With r²SCAN on HSE06 geometries, we obtain for F on O's site in θ-Al2O3 (C2/m) (charge 0, spin 1/2, on the O site with 3 Al at a mean 1.79 Å, about Cs symmetry, nucleus: Al with 3 O at 1.75 to 1.81 Å and 1 F at 1.97 Å, with the most spin, mean of 2 alike) (remark: this charge is never the stable one; the isotropic part lacks core polarization) an a_iso(²⁷Al) of 518 MHz and an axial part b of the aluminum-27 hyperfine interaction (A∥ = A_iso + 2b) of 27.0 MHz.